Calculated properties

Ru (P6_3/mmc), (0001) cleavage through a layer of substitutional Rh on Ru sites, 1 Rh per 4 primitive in-plane unit cells (planar density 3.95 × 10¹⁴ cm⁻²), electrically neutral cell, fracture plane between layers initially 2.13 Å apart | PBEsol on rescaled r2SCAN geometries (remark: the same calculation in r2SCAN missed its lab check) | segregation energy per Rh atom from the bulk to the relaxed fracture surface (negative for an embrittler) -0.34 eV | relative change in relaxed cleavage energy compared with the pristine crystal -3.6 %